Rb₃Tl₃CdF₈ (space group R3̄m, rhombohedral); DFT-r2SCAN; distance to the next valence band: 0.00 eV
IrSe₂ (iridium(IV) selenide) (space group Pnma, orthorhombic); DFT-r2SCAN; distance to the next valence band: 0.00 eV
Li₃NbO₄ (trilithium niobate) (space group I4̄3m, cubic); DFT-r2SCAN; distance to the next valence band: 0.00 eV
C₂₆H₁₈Cl₆N₂O₂ (space group P1̄, triclinic); r²SCAN+rVV10; distance to the next valence band: 0.55 eV
Rb3AcNb2O8 (space group P-3m1); DFT-r2SCAN; distance to the next valence band: 0.00 eV
RbLiLu₂O₄ (space group Cmcm, orthorhombic); DFT-r2SCAN; distance to the next valence band: 0.02 eV
RbAuI2 (space group R-3m); r²SCAN+rVV10; distance to the next valence band: 0.00 eV
Ba4HfS6 (space group R-3c); r²SCAN+rVV10; distance to the next valence band: 0.00 eV
Al2O3 (space group P2/c); DFT-r2SCAN; distance to the next valence band: 0.00 eV
scheelite-type samarium orthoarsenate; DFT-r2SCAN; distance to the next valence band: 0.00 eV
Ac(OH)₂Cl (space group Pnma, orthorhombic); DFT-r2SCAN; distance to the next valence band: 0.02 eV
KYMgCl₆ (space group P3̄1c, trigonal); r²SCAN+rVV10; distance to the next valence band: 0.00 eV